When triclinic Li2CuW2O8 (No. 2) is calculated with r2SCAN+U, the modulus of elasticity in shear is 53 GPa and the elastic modulus is 134 GPa. When rhombohedral BiSc(BO3)2 (No. 148) is calculated with r2SCAN+rVV10, the bulk modulus B_0 is 155 GPa. When monoclinic LiBa2GaS4 (No. 11) is calculated with TASK, the calculated difference between the minimum direct gap and the fundamental gap with the TASK functional is 0.14 eV. When orthorhombic Sc2NiS (No. 63) is calculated with the RPA on formation and cohesion (on r2SCAN's orbitals), the RPA atomization energy per atom is 4.96 eV/atom and the RPA formation energy is -1.24 eV/atom.